DFT results

The reaction Mo(PhEt)2 → C16H19Mo* + H* (by C-H scission; Mo(PhEt)2 = bis(ethylbenzene)molybdenum) on pristine Pt(111) (1.07 nm² supercell) was studied in r2SCAN+rVV10 (remark: this method missed its lab check on barriers; a structure isn't fully relaxed; crowded by its periodic images; its electronic state is in doubt), where its ETS relative to the separated reactants equals -2.64 eV.
the reaction Mo(N(CH3)2)4(g) + Si2H6(g) → MoSi2(s) + 4 CH3NCH2(g) + 5 H2(g) was studied in ωB97M-V with measured sublimation enthalpies and rev-vdW-DF2's formation energy of the solid (remark: this method missed its lab check), where its enthalpy change of the reaction at 298 K equals -0.02 eV.
Within PBEsol on HSE06 geometries, N-site O adjacent to Si-site Ge in β-Si3N4 (space group P63/m, no. 176) (charge 0, spin 1/2, on the N site with 3 Si at a mean 1.73 Å, about Cs symmetry, nucleus: Ge with 3 N at 1.84 to 1.86 Å, part of the defect and with the most spin) (remark: this charge is never the stable one; the isotropic part lacks core polarization) is found to have a ⁷³Ge Fermi contact hyperfine interaction of -495 MHz and an anisotropic ⁷³Ge hyperfine coupling constant b (A∥ = a + 2b) of -19.4 MHz.
Within DD-PBE0, oxygen vacancy in amorphous In–Zn–O (In:Zn = 2:1) (independent structural model 6 with 168 atoms) (remark: a learned potential made the glass; not checked against measurements) is found to have a migration energy for long-range transport measured from the global-minimum site, charge state +2 of 0.92 eV.
Interstitial H diffusion in monoclinic HfO2 (space group P21/c, no. 14) (path: the lowest for long-range travel within one plane, charge +1) was studied in r2SCAN (remark: not checked against measurements), where its migration energy ΔEm equals 0.53 eV.
Within r2SCAN, a Zn atom (bonded to 5 O; 3.97 Å from the defect) at interstitial H (charge -1; as H on metal; nearest metals In at 1.9 Å, In at 2.3 Å, Ga at 3.2 Å, In at 3.2 Å and In at 3.3 Å) in amorphous InGaZnO4 of low density (5.53 g/cm³) (remark: such values missed their lab check; a learned potential made the glass; usually not the lowest form at this charge) is found to have a ⁶⁷Zn quadrupole coupling C_Q (eQV_zz/h) of 17.1 MHz and a ηQ of 0.48.
Within HSE06+D3(BJ)//r2SCAN+rVV10, silver cluster (n = 4) on a bare alpha-phase Al2O3(0001) substrate (unreacted adsorbed state) (remark: the same calculation in r2SCAN+rVV10 missed its lab check; the flat form isn't level) is found to have an energy of the heaped or upright form less the flat-lying form of 0.48 eV.
the helium–lithium neutral-atom pair in isolation (lowest-energy state found, classical scattering from the repulsive branch, as a function of c.m. collision energy) was studied in scalar-relativistic r2SCAN (remark: not checked against measurements), where its momentum-transfer cross section at 100 eV equals 0.463 Å², its momentum-transfer cross section at 300 eV equals 0.137 Å² and its momentum-transfer cross section at 1000 eV equals 0.0290 Å².